First-principles data

a-InGaO (In:Ga = 1:5), O atom (neighbours Ga at 1.85 Å (which has 4 O), Ga at 1.85 Å (4 O), Ga at 1.97 Å (5 O); 2.5 Å from the defect) at an O vacancy (charge 0; the missing O was bonded to 3 Ga; nearest metals Ga at 1.5 Å, Ga at 2.0 Å, Ga at 2.1 Å, In at 3.5 Å and Ga at 3.7 Å)
functional: DFT-r2SCAN
remark: such values missed their lab check; a learned potential made the glass; the sign means little, as η is near 1
C_Q(¹⁷O): 5.82 MHz
asymmetry ηQ of the quadrupole coupling tensor: 0.92

amorphous 5:1:3 indium-gallium-zinc oxide, O atom (bonded to 1 In, 1 Ga and 1 Zn; 2.70 Å from the defect) at an O vacancy holding one H (charge -1; as H on metal; the missing O was bonded to 4 In; nearest metals In at 1.7 Å, In at 1.8 Å, In at 2.2 Å, In at 2.4 Å and Zn at 3.2 Å)
functional: LAK on r2SCAN geometries
remark: such values missed their lab check; a learned potential made the glass; it may ionize in a larger cell; metals trap two of the electrons, and in HSE06 such forms are almost never as stable as charge +1
C_Q(¹⁷O): 4.34 MHz

a-GaZnO (Ga:Zn = 2:1), O atom (bonded to 3 Ga; 3.96 Å from the defect) at an O vacancy with one H 3.4 Å away (charge +1; as H on metal; the missing O was bonded to 2 Ga and 1 Zn; the metals nearest to the vacant site are Ga at 1.7 Å, Ga at 2.0 Å, Zn at 2.1 Å, Ga at 3.3 Å and Zn at 3.4 Å)
functional: LAK on r2SCAN geometries
remark: such values missed their lab check; a learned potential made the glass
C_Q(¹⁷O): 5.85 MHz

amorphous 5:1:6 indium-gallium-zinc oxide, O atom (bonded to 1 In and 3 Zn; 2.66 Å from the defect) at an O vacancy holding two H (charge +2; as one H on metal and a hydroxyl; the missing O was bonded to 1 In and 2 Zn; nearest metals Zn at 1.9 Å, Zn at 2.0 Å, In at 2.2 Å, Zn at 2.7 Å and Zn at 3.1 Å)
functional: LAK on r2SCAN geometries
remark: such values missed their lab check; a learned potential made the glass
C_Q(¹⁷O): -1.97 MHz

amorphous 3:1:2 indium-gallium-zinc oxide, O atom (bonded to 2 In and 1 Zn; 2.70 Å from the defect) at an O vacancy (charge +2; the missing O was bonded to 1 In, 1 Ga and 1 Zn; nearest metals Zn at 1.8 Å, Ga at 2.0 Å, In at 2.6 Å, In at 3.3 Å and In at 3.4 Å)
functional: LAK on r2SCAN geometries
remark: such values missed their lab check; a learned potential made the glass; the structure isn't a minimum in HSE06
C_Q(¹⁷O): 4.85 MHz

a-GaZnO (Ga:Zn = 1:1), O atom (bonded to 4 Zn; 3.58 Å from the defect) at an O vacancy (charge +2; the missing O was bonded to 1 Ga and 2 Zn; nearest metals Ga at 2.3 Å, Zn at 2.4 Å, Zn at 2.9 Å, Ga at 2.9 Å and Ga at 3.1 Å)
functional: HSE06 on r2SCAN geometries
remark: such values missed their lab check; a learned potential made the glass
C_Q(¹⁷O): 1.88 MHz

amorphous 3:1:1 indium-gallium-zinc oxide, O atom (bonded to 2 In and 1 Ga at 1.83 to 2.20 Å), pristine, quenched model 7
functional: LAK on r2SCAN geometries
remark: such values missed their lab check; a learned potential made the glass
C_Q(¹⁷O): 4.96 MHz

a-InGaO (In:Ga = 1:2), O atom (bonded to 3 Ga; 3.06 Å from the defect) at an O vacancy with one H 2.3 Å away (charge -1; as H on metal; the missing O was bonded to 1 In and 3 Ga; the metals nearest to the vacant site are Ga at 1.6 Å, Ga at 1.7 Å, Ga at 2.3 Å, In at 2.7 Å and Ga at 3.3 Å)
functional: LAK on r2SCAN geometries
remark: such values missed their lab check; a learned potential made the glass; metals trap two of the electrons, and in HSE06 such forms are almost never as stable as charge +1
C_Q(¹⁷O): 5.16 MHz

a-GaZnO (Ga:Zn = 5:1), O atom (bonded to 1 Ga and 2 Zn; 3.11 Å from the defect) at an O vacancy (charge 0; the missing O was bonded to 3 Ga; nearest metals Ga at 1.5 Å, Ga at 1.7 Å, Ga at 2.9 Å, Ga at 3.0 Å and Zn at 3.5 Å)
functional: HSE06 on r2SCAN geometries
remark: such values missed their lab check; a learned potential made the glass; the sign means little, as η is near 1
C_Q(¹⁷O): -5.63 MHz

amorphous In-Zn oxide (In:Zn = 2:1), O atom (bonded to 3 In; to 3 In and 1 Zn without the defect; 2.77 Å from the defect) at an O vacancy holding one H (charge +1; as H on metal; the missing O was bonded to 3 In; nearest metals In at 2.0 Å, In at 2.3 Å, In at 2.4 Å, In at 3.1 Å and In at 3.2 Å)
functional: HSE06 on r2SCAN geometries
remark: such values missed their lab check; a learned potential made the glass; the structure isn't a minimum in HSE06
C_Q(¹⁷O): 4.83 MHz

amorphous In-Ga-Zn oxide (In:Ga:Zn = 10:1:1), O atom (bonded to 1 In and 2 Ga; 2.76 Å from the defect) at an O vacancy holding two H (charge +2; as one H on metal and a hydroxyl; the missing O was bonded to 2 Ga and 1 Zn; nearest metals Ga at 1.8 Å, Zn at 1.9 Å, Ga at 2.8 Å, Ga at 3.2 Å and In at 3.5 Å)
functional: DFT-r2SCAN
remark: such values missed their lab check; a learned potential made the glass
C_Q(¹⁷O): 6.42 MHz
asymmetry ηQ of the quadrupole coupling tensor: 0.07

amorphous 1:4:1 indium-gallium-zinc oxide, O atom (bonded to 3 Ga; 3.16 Å from the defect) at an O vacancy holding two H (charge +2; as one H on metal and a hydroxyl; the missing O was bonded to 1 In, 1 Ga and 1 Zn; nearest metals Ga at 2.0 Å, In at 2.2 Å, Zn at 2.2 Å, Ga at 3.2 Å and Ga at 3.8 Å)
functional: HSE06 on r2SCAN geometries
remark: such values missed their lab check; a learned potential made the glass
C_Q(¹⁷O): 6.29 MHz

a-GaZnO (Ga:Zn = 1:2), O atom (bonded to 1 Ga and 2 Zn; to 2 Ga and 2 Zn without the defect; 2.01 Å from the defect) at an O vacancy (charge +2; the missing O was bonded to 3 Zn; nearest metals Zn at 2.1 Å, Zn at 2.7 Å, Zn at 2.7 Å, Ga at 3.2 Å and Zn at 3.3 Å)
functional: LAK on r2SCAN geometries
remark: such values missed their lab check; a learned potential made the glass; includes a lasting rearrangement of the glass
C_Q(¹⁷O): 5.09 MHz

a-InZnO (In:Zn = 1:2), O atom (neighbours Zn at 1.96 Å (which has 4 O), Zn at 2.09 Å (4 O), Zn at 2.10 Å (4 O), In at 2.21 Å (5 O); 3.03 Å from the defect) at an O vacancy (charge +2; the missing O was bonded to 4 Zn; nearest metals Zn at 2.0 Å, Zn at 2.4 Å, Zn at 2.8 Å, Zn at 2.8 Å and Zn at 3.1 Å)
functional: DFT-r2SCAN
remark: such values missed their lab check; a learned potential made the glass; includes a lasting rearrangement of the glass
C_Q(¹⁷O): 2.89 MHz
asymmetry ηQ of the quadrupole coupling tensor: 0.40

amorphous 2:3:1 indium-gallium-zinc oxide, O atom (bonded to 1 In, 1 Ga and 2 Zn at 1.87 to 2.38 Å), pristine, quenched model 4
functional: r2SCAN with semicore states
remark: such values missed their lab check; a learned potential made the glass
C_Q(¹⁷O): -2.66 MHz

a-InGaO (In:Ga = 2:1), O atom (bonded to 3 In; 2.69 Å from the defect) at an O vacancy (charge +2; the missing O was bonded to 2 In and 1 Ga; nearest metals In at 2.2 Å, In at 2.2 Å, Ga at 2.9 Å, In at 3.1 Å and Ga at 3.2 Å)
functional: LAK on r2SCAN geometries
remark: such values missed their lab check; a learned potential made the glass
C_Q(¹⁷O): 4.90 MHz